First-principles data

Within DFT (r2SCAN), ordered Hf0.75Ti0.25C [Pm-3m, No. 221] is found to have a mean net atomic charge of Hf from Bader analysis of 2.06 e, a mean net atomic charge of Ti from Bader analysis of 1.79 e and a mean net atomic charge of C from Bader analysis of -1.99 e.
Within DFT (r2SCAN), Y2ZrGa9 [P4/mmm] is found to have a mean net atomic charge of Y from Bader analysis of 1.47 e, a mean net atomic charge of Zr from Bader analysis of 1.29 e and a mean net atomic charge of Ga from Bader analysis of -0.47 e.
Li13In3 [Fd-3m, No. 227] was studied in DFT (r2SCAN), where its mean net atomic charge of Li from Bader analysis equals 0.84 e and its mean net atomic charge of In from Bader analysis equals -3.63 e.
Sr2Zn3In4Sn [P-4m2, No. 115] was studied in DFT (r2SCAN), where its mean net atomic charge of Sr from Bader analysis equals 1.39 e, its mean net atomic charge of Zn from Bader analysis equals -0.35 e, its mean net atomic charge of In from Bader analysis equals -0.34 e and its mean net atomic charge of Sn from Bader analysis equals -0.38 e.
Within DFT (r2SCAN), SrCu2In3 [Cmcm, No. 63] is found to have a mean net atomic charge of Sr from Bader analysis of 1.35 e, a mean net atomic charge of Cu from Bader analysis of -0.30 e and a mean net atomic charge of In from Bader analysis of -0.25 e.
Within DFT (r2SCAN), AgPd2S3 [P-3m1, No. 164] is found to have a mean net atomic charge of Ag from Bader analysis of 0.43 e, a mean net atomic charge of Pd from Bader analysis of 0.40 e and a mean net atomic charge of S from Bader analysis of -0.41 e.
Sr3Ag7Ga2 [R-3m, No. 166] was studied in DFT (r2SCAN), where its mean net atomic charge of Sr from Bader analysis equals 1.33 e, its mean net atomic charge of Ag from Bader analysis equals -0.56 e and its mean net atomic charge of Ga from Bader analysis equals -0.02 e.
Within DFT (r2SCAN), Au2Zn8Ga [C2/m] is found to have a mean net atomic charge of Au from Bader analysis of -0.80 e, a mean net atomic charge of Zn from Bader analysis of 0.21 e and a mean net atomic charge of Ga from Bader analysis of -0.11 e.
Sc4HfNi5 [P4/mmm, No. 123] was studied in DFT (r2SCAN), where its mean net atomic charge of Sc from Bader analysis equals 1.49 e, its mean net atomic charge of Hf from Bader analysis equals 1.45 e and its mean net atomic charge of Ni from Bader analysis equals -1.48 e.
HfAuSi [Pnma, No. 62] was studied in DFT (r2SCAN), where its mean net atomic charge of Hf from Bader analysis equals 1.60 e, its mean net atomic charge of Au from Bader analysis equals -1.35 e and its mean net atomic charge of Si from Bader analysis equals -0.25 e.
Within DFT (r2SCAN), Ac2Pt3GaSi4 [P-4m2, No. 115] is found to have a mean net atomic charge of Ac from Bader analysis of 1.75 e, a mean net atomic charge of Pt from Bader analysis of -1.64 e, a mean net atomic charge of Ga from Bader analysis of 0.01 e and a mean net atomic charge of Si from Bader analysis of 0.35 e.
Hf2Ag [I4/mmm, No. 139] was studied in DFT (r2SCAN), where its mean net atomic charge of Ag from Bader analysis equals -1.18 e.
C22H26CdN4O6 [C2, No. 5] was studied in r²SCAN+rVV10, where its mean net atomic charge of N from Bader analysis equals -1.22 e, its mean net atomic charge of H from Bader analysis equals 0.15 e, its mean net atomic charge of Cd from Bader analysis equals 1.30 e, its mean net atomic charge of C from Bader analysis equals 0.33 e and its mean net atomic charge of O from Bader analysis equals -1.26 e.
Within DFT (r2SCAN), CoNi4Al5 [P4/mmm] is found to have a mean net atomic charge of Co from Bader analysis of -2.13 e, a mean net atomic charge of Ni from Bader analysis of -1.86 e and a mean net atomic charge of Al from Bader analysis of 1.91 e.
Within DFT (r2SCAN), LiSrGe2 [Pnma, No. 62] is found to have a mean net atomic charge of Li from Bader analysis of 0.85 e, a mean net atomic charge of Sr from Bader analysis of 1.38 e and a mean net atomic charge of Ge from Bader analysis of -1.12 e.
MoNiAs [Pnma, No. 62] was studied in DFT (r2SCAN), where its mean net atomic charge of Mo from Bader analysis equals 0.70 e, its mean net atomic charge of Ni from Bader analysis equals -0.07 e and its mean net atomic charge of As from Bader analysis equals -0.63 e.
Y4Mg3Ru [P4/mmm, No. 123] was studied in DFT (r2SCAN), where its mean net atomic charge of Y from Bader analysis equals 1.14 e, its mean net atomic charge of Mg from Bader analysis equals -0.72 e and its mean net atomic charge of Ru from Bader analysis equals -2.40 e.
C26H38Ge2N4 [P-1, No. 2] was studied in r²SCAN+rVV10, where its mean net atomic charge of N from Bader analysis equals -1.35 e, its mean net atomic charge of H from Bader analysis equals 0.01 e, its mean net atomic charge of Ge from Bader analysis equals 1.01 e and its mean net atomic charge of C from Bader analysis equals 0.11 e.
Within r²SCAN+rVV10, Y4SiBiSe2 [P2/m, No. 10] is found to have a mean net atomic charge of Y from Bader analysis of 1.73 e, a mean net atomic charge of Si from Bader analysis of -2.16 e, a mean net atomic charge of Bi from Bader analysis of -1.71 e and a mean net atomic charge of Se from Bader analysis of -1.53 e.
Within DFT (r2SCAN), Li5AlCl8 [Cmmm] is found to have a mean net atomic charge of Li from Bader analysis of 0.91 e, a mean net atomic charge of Al from Bader analysis of 2.47 e and a mean net atomic charge of Cl from Bader analysis of -0.88 e.
NiNb2Te2O10 [P-1] was studied in r²SCAN+U, where its mean net atomic charge of Ni from Bader analysis equals 1.42 e, its mean net atomic charge of Nb from Bader analysis equals 2.83 e, its mean net atomic charge of Te from Bader analysis equals 2.47 e and its mean net atomic charge of O from Bader analysis equals -1.20 e.
Within DFT (r2SCAN), Ag2GaAl2 [R-3m] is found to have a mean net atomic charge of Ag from Bader analysis of -0.46 e, a mean net atomic charge of Ga from Bader analysis of -0.77 e and a mean net atomic charge of Al from Bader analysis of 0.85 e.
C6H5FN2O4 [Pc] was studied in r²SCAN+rVV10, where its mean net atomic charge of C from Bader analysis equals 1.10 e, its mean net atomic charge of H from Bader analysis equals 0.33 e, its mean net atomic charge of O from Bader analysis equals -1.23 e, its mean net atomic charge of N from Bader analysis equals -1.32 e and its mean net atomic charge of F from Bader analysis equals -0.67 e.
Within DFT (r2SCAN), ScNi4Si2 [P42/mnm, No. 136] is found to have a mean net atomic charge of Sc from Bader analysis of 1.64 e, a mean net atomic charge of Ni from Bader analysis of -0.43 e and a mean net atomic charge of Si from Bader analysis of 0.04 e.